KRbLaYTe3S [Pm]
functional: HISS
remark: doubtful
mean electron effective mass: 0.56 electron masses

SrH2PbO2Cl2 [Cm, monoclinic]
functional: r2SCAN
remark: doubtful
mean electron effective mass: 0.87 electron masses

HfTi2Ru3Fe3Ge3 [Imm2, orthorhombic]
functional: HSE06
remark: doubtful
mean electron effective mass: 1.73 electron masses

ordered RbHg0.5Zn0.5F3 [Fm-3m, cubic]
functional: PBEsol
mean electron effective mass: 0.41 electron masses

AlSiS3 [P-31m, trigonal]
functional: r2SCAN+D4
mean electron effective mass: 0.43 electron masses

NaTlIn2Cl4 [P2/m, monoclinic]
functional: TASK
mean electron effective mass: 0.60 electron masses

RbB3S5 [P1, triclinic]
functional: r2SCAN
mean electron effective mass: 1.09 electron masses

In3Ga5P8 [P3m1]
functional: r2SCAN+D3(BJ)
mean electron effective mass: 0.19 electron masses